Computed values

bare W(110), reaction [C8H17S]* + MoCl5 → Cl* + [C8H17S]MoCl4* at a full inhibitor layer of 1-octanethiol (bound by OctSH → C8H17S* + ½ H2; 6.1 per nm²), less one molecule per cell,, 1.48 nm² cell; rev-vdW-DF2//r2SCAN+rVV10 (remark: not checked against measurements; the top may be a constrained point on the way into the layer); apparent activation energy relative to the separated reactants -0.09 eV
amorphous Al2O3 surface with an OH density of 7.2 nm⁻², reaction [C8H11O2Si]* + Mo(CO)6 → [C8H11O2Si]Mo(CO)5* + CO at a full inhibitor layer of trimethoxy(phenyl)silane (bound by SiPh(OMe)3 + H* → SiC8H11O2* + CH4O; 1.8 per nm²), less one molecule per cell,, slab cell with a surface area of 1.11 nm²; rev-vdW-DF2//r2SCAN+rVV10 (remark: not checked against measurements; one patch of a glass that a learned potential made; the slab has a lower form); apparent activation energy relative to the separated reactants 0.77 eV; activation energy E_a referenced to the adsorbed state 1.43 eV; ΔE, separated reactants → adsorbed products 0.25 eV; energy of the separated products relative to the separated reactants 0.43 eV
clean ruthenium (0001) surface, reaction CCTBA → Co2(CO)5(C6H10)* + CO* (CCTBA = dicobalt hexacarbonyl tert-butylacetylene) at a full inhibitor layer of butanethiol (bound by BuSH → C4H9S* + ½ H2; 5.7 per nm²), slab cell with a surface area of 1.57 nm²; optB88-vdW//r2SCAN+rVV10 (remark: not checked against measurements; a surface atom is drawn up, over an unknown barrier; from a constrained structure, not a true saddle; the inhibitors move aside, over an unknown barrier); apparent activation energy relative to the separated reactants 4.67 eV; activation energy E_a referenced to the adsorbed state 5.59 eV; increase in TS energy caused by the inhibitor, relative to the uninhibited surface, each at its best site 10.16 eV
clean TiN(100), reaction RuCpEt(CO)2 → Ru(C5H5)Et(CO)* + CO* (RuCpEt(CO)2 = dicarbonyl(cyclopentadienyl)(ethyl)ruthenium) at a full inhibitor layer of butanethiol (bound by BuSH → C4H9S* + ½ H2; 5.6 per nm²), slab cell with a surface area of 1.78 nm²; rev-vdW-DF2//r2SCAN+rVV10 (remark: not checked against measurements; a structure isn't fully relaxed; from a constrained structure, not a true saddle; other bonds change too; the reference layer relaxed to a lower form); apparent activation energy relative to the separated reactants 5.39 eV; increase in TS energy caused by the inhibitor, relative to the uninhibited surface, each at its best site 5.59 eV
clean copper (111) surface, reaction Al(iBu)3 → C12H26Al* + H* (by C-H scission; Al(iBu)3 = triisobutylaluminium) at a full inhibitor layer of aniline (bound by aniline → C6H6N* + ½ H2; 5.4 per nm²), slab cell with a surface area of 1.48 nm²; optB88-vdW//r2SCAN+rVV10 (remark: not checked against measurements; a surface atom is drawn up, over an unknown barrier; an unconfirmed saddle); apparent activation energy relative to the separated reactants 1.09 eV; activation energy E_a referenced to the adsorbed state 2.03 eV; increase in TS energy caused by the inhibitor, relative to the uninhibited surface, each at its best site 1.70 eV
amorphous HfO2 with 6.7 OH per nm², reaction O-H* + Si(nPr)Cl3 → O-Si(nPr)Cl2* + HCl (Si(nPr)Cl3 = trichloro(propyl)silane), 1.19 nm² cell; rev-vdW-DF2//r2SCAN+rVV10 (remark: r2SCAN+rVV10 missed its lab check on barriers; a higher saddle may lie on the way; one patch of a glass that a learned potential made; other bonds change too; the saddle may be that of another motion); apparent activation energy relative to the separated reactants -0.35 eV; highest barrier measured from an on-path minimum 0.82 eV
amorphous SiO2 surface with an OH density of 4.1 nm⁻², reaction O-H* + Ru(acac)2(CO)2 → O-Ru(acac)(CO)2* + Hacac (Ru(acac)2(CO)2 = bis(acetylacetonato)dicarbonylruthenium) at a full inhibitor layer of (dimethylamino)trimethylsilane (bound by SiMe3(NMe2) + H* → SiC3H9* + C2H7N; 2.8 per nm²), less one molecule per cell,, slab cell with a surface area of 1.45 nm²; HSE06-D3(BJ)//r2SCAN+rVV10 (remark: not checked against measurements; one patch of a glass that a learned potential made; the slab has a lower form; the top may be a constrained point on the way into the layer); apparent activation energy relative to the separated reactants 0.31 eV; increase in TS energy caused by the inhibitor, relative to the uninhibited surface, each at its best site 0.71 eV
(0001) facet of wurtzite-type ZnO bearing 5.6 bridging hydroxyl (OH) groups per square nanometer, reaction MoCl5 → MoCl4* + Cl* at a full inhibitor layer of aniline (bound by aniline + OH* → C6H6N* + H2O; 4.9 per nm²), less one molecule per cell,, slab cell with a surface area of 1.44 nm²; HSE06-D3(BJ)//r2SCAN+rVV10 (remark: not checked against measurements; the inhibitors move aside, over an unknown barrier; the polar slab has an unscreened field; the top may be a constrained point on the way into the layer; the top of the way in, as none of the reaction's own was located); apparent activation energy relative to the separated reactants -1.05 eV; increase in TS energy caused by the inhibitor, relative to the uninhibited surface, each at its best site 3.65 eV
0.50 ML O/Mo(110) in the (2×1) phase (3-fold hollow sites), reaction Ru(tmm)(CO)3 → C7H5O3Ru* + H* (by C-H scission, on the surface's metal atoms; Ru(tmm)(CO)3 = tricarbonyl(trimethylenemethane)ruthenium), slab cell with a surface area of 1.12 nm²; rev-vdW-DF2//r2SCAN+rVV10 (remark: r2SCAN+rVV10 missed its lab check on barriers; the saddle may be that of another motion); apparent activation energy relative to the separated reactants 0.23 eV
amorphous Si3N4 with 4.3 NH2 and 4.3 NH per nm², carrying the product of Ru(PhEt)(Et-chd) → Ru(PhEt)* + Et-chd, reaction Ru(PhEt)* + H2 → Ru(H2)* + PhEt (with the co-reactant's H-H bond parted), slab cell with a surface area of 1.16 nm²; optB88-vdW//r2SCAN+rVV10 (remark: not checked against measurements; a lower path may exist; from a constrained structure, not a true saddle; its edge-sharing tetrahedra may be unusually reactive; one patch of a glass that a learned potential made; the precursor's own reaction is doubtful; the reference surface relaxed to a lower form; the slab has a lower form; the surface rearranged as it relaxed); apparent activation energy relative to the separated reactants 0.63 eV
amorphous InGaZnO4 surface with an OH density of 6.9 nm⁻², reaction [C6H6N]* + Ru(tmm)(CO)3 → [C6H6N]Ru(tmm)(CO)2* + CO (Ru(tmm)(CO)3 = tricarbonyl(trimethylenemethane)ruthenium) at a full inhibitor layer of aniline (bound by aniline + OH* → C6H6N* + H2O; 4.3 per nm²), slab cell with a surface area of 1.16 nm²; HSE06-D3(BJ)//r2SCAN+rVV10 (remark: not checked against measurements; from a constrained structure, not a true saddle; one patch of a glass that a learned potential made; the slab has a lower form); apparent activation energy relative to the separated reactants 3.76 eV; activation energy E_a referenced to the adsorbed state 4.32 eV
amorphous MoO3 slab with a surface OH density of 4.1 per nm², modeling the native oxide on molybdenum, reaction [C2H3O2]* + MoCl5 → Cl* + [C2H3O2]MoCl4* at a full inhibitor layer of acetic acid (bound by AcOH + OH* → C2H3O2* + H2O; 4.1 per nm²), slab cell with a surface area of 1.46 nm²; optB88-vdW//r2SCAN+rVV10 (remark: not checked against measurements; a structure isn't fully relaxed; from a constrained structure, not a true saddle; one patch of a glass that a learned potential made; the reference layer relaxed to a lower form); apparent activation energy relative to the separated reactants 0.05 eV; activation energy E_a referenced to the adsorbed state 1.25 eV